DFT results

CaAgSb in Pnma, +1.5% biaxial strain in the (001) plane; MVS; absorption edge at α = 10 μm⁻¹ 1.958 eV; optical reflectivity at a wavelength of 589 nm 42.05 %; refractive index n (λ = 589 nm) 4.522; extinction coefficient κ (λ = 589 nm) 0.848; refractive index n (λ = 193 nm) 1.379; extinction coefficient κ (λ = 193 nm) 1.666